Computed values

formula; space group; functional; result
Y6As3P2S; C2/m; r2SCAN; "unscreened plasma energy of free electrons 3.41 eV; least unscreened plasma energy over polarisations 3.33 eV; lowest plasmon 1.01 eV; width of clear window above plasmon 0.41 eV; sunlight absorbed by an opaque piece 65 %; daylight through a 10 nm film 44 %"
Sc3Zr5N8; R-3m; r2SCAN; "unscreened plasma energy of free electrons 6.58 eV; least unscreened plasma energy over polarisations 6.31 eV; lowest plasmon 2.60 eV; width of clear window above plasmon 0.17 eV; plasmonic quality −ε1/ε2 at 633 nm 6.1; sunlight absorbed by an opaque piece 23 %"
tetragonal CaY2CSb; P4/mmm; r2SCAN; "unscreened plasma energy of free electrons 3.46 eV; least unscreened plasma energy over polarisations 3.32 eV; lowest plasmon 13.43 eV; sunlight absorbed by an opaque piece 60 %; daylight through a 10 nm film 51 %; width of hyperbolic range 0.00 eV"
In2Sn2Bi; P-3m1; r²SCAN+rVV10; "unscreened plasma energy of free electrons 8.13 eV; least unscreened plasma energy over polarisations 7.28 eV; lowest plasmon 12.52 eV; plasmonic quality −ε1/ε2 at 633 nm 1.4; sunlight absorbed by an opaque piece 14 %; daylight through a 10 nm film 10 %"
cubic ScTiAl4; F-43m; r2SCAN; "unscreened plasma energy of free electrons 2.94 eV; lowest plasmon 15.76 eV; sunlight absorbed by an opaque piece 42 %; daylight through a 10 nm film 16 %; mean interband ε2 from 800 to 2500 nm 35"
orthorhombic Ti3Ru4Ga; Pmmm; r2SCAN; "unscreened plasma energy of free electrons 4.02 eV; least unscreened plasma energy over polarisations 3.25 eV; lowest plasmon 12.74 eV; sunlight absorbed by an opaque piece 45 %; daylight through a 10 nm film 11 %; width of hyperbolic range 0.01 eV"
tetragonal SrRhCuSi2; I-4m2; r2SCAN; "unscreened plasma energy of free electrons 5.15 eV; lowest plasmon 15.23 eV; plasmonic quality −ε1/ε2 at 633 nm 0.80; sunlight absorbed by an opaque piece 39 %; daylight through a 10 nm film 54 %; width of hyperbolic range 0.00 eV"
tetragonal Sr2PdCu3Ga4; P-4m2; r2SCAN; "unscreened plasma energy of free electrons 5.41 eV; least unscreened plasma energy over polarisations 4.11 eV; lowest plasmon 12.62 eV; plasmonic quality −ε1/ε2 at 633 nm 1.4; sunlight absorbed by an opaque piece 27 %; daylight through a 10 nm film 36 %"